DFT results

Calculations on Y₂RuIr₃Si₄ (P4̄m2) with r²SCAN yield a volume of 16.6 Å³/atom. With r²SCAN, we obtain for ThSiH (Cmcm) a plasma frequency of 4.99 eV, a rms Fermi velocity of 6.24 ×10⁵ m/s, a resistivity times mean free path of 13.0 ×10⁻¹⁶ Ω m², a lowest plasma frequency of 4.13 eV, a highest plasma frequency of 6.35 eV and a resistivity times mean free path along best axis of 8.19 ×10⁻¹⁶ Ω m². Calculations on Co6NiRh (P-6m2) with r²SCAN yield a plasma frequency of 5.41 eV, a rms Fermi velocity of 3.77 ×10⁵ m/s, a resistivity times mean free path of 8.71 ×10⁻¹⁶ Ω m², a lowest plasma frequency of 5.23 eV, a highest plasma frequency of 5.74 eV and a resistivity times mean free path along best axis of 6.20 ×10⁻¹⁶ Ω m². Calculations on EuCuOSe (P4/nmm) with HSE06 yield a calculated band gap of 0.00 eV. With r²SCAN+rVV10, we obtain for La₃Sb₂Te (Immm) a plasma frequency of 3.28 eV, a rms Fermi velocity of 6.39 ×10⁵ m/s, a resistivity times mean free path of 29.9 ×10⁻¹⁶ Ω m², a lowest plasma frequency of 2.95 eV, a highest plasma frequency of 3.45 eV and a resistivity times mean free path along best axis of 27.1 ×10⁻¹⁶ Ω m². With r²SCAN, we obtain for CaLa₂RuO₆ (P2₁/c) a net magnetic moment of 0.20 μB/atom. Calculations on La₂Mn₂C₃ (C2/m) with r²SCAN yield a field gradient Vzz (La) of 10.2 ×10²¹ V/m², a field gradient's asymmetry (La) of 0.72, a quadrupole coupling size (La) of 51.0 MHz, a highest NQR line (La) of 10.3 MHz, a field gradient Vzz (Mn) of -4.07 ×10²¹ V/m² and a field gradient's asymmetry (Mn) of 0.51. With r²SCAN, we obtain for the 119Sn Mössbauer resonance in NiSn₃(PO₄)₄ (Pm) a mean isomer shift against CaSnO3 or SnO2 of 1.51 mm/s. Calculations on Mg₇Pd₂Ag (P3m1) with r²SCAN yield a nearest neighbours (Mg–Pd) of 2.58 Å, a nearest neighbours (Mg–Ag) of 2.71 Å and a nearest neighbours (Mg–Mg) of 2.84 Å. Calculations on TiPdSi (Pnma) with r²SCAN yield an interband ε2 (0.5 eV) of 42, an interband ε2 (0.75 eV) of 38, an interband ε2 (1 eV) of 42, an interband ε2 (1.25 eV) of 39, an interband ε2 (1.5 eV) of 38 and an interband ε2 (2 eV) of 22. With r²SCAN shifted to the HSE06 gap, we obtain for NaAlSeS (I2₁2₁2₁) an onset of direct absorption at 1 per μm of 4.29 eV, a calculated onset above band gap of 0.12 eV, an onset of direct absorption at 10 per μm of 5.09 eV, a direct absorption at 589 nm of 0.00 per μm and an efficiency of an ideal solar cell 0.5 μm thick by direct absorption of 0.0 %. Calculations on YRu₂RhGa₄ (R3̄m) with r²SCAN yield a states at the Fermi level per eV per atom of its element (Y 4d) of 0.47, a states at the Fermi level per eV per atom of its element (Ru 4d) of 0.80, a states at the Fermi level per eV per atom of its element (Rh 4d) of 0.27, a states at the Fermi level per eV per atom of its element (Ga 4s) of 0.042 and a states at the Fermi level per eV per atom of its element (Ga 4p) of 0.19.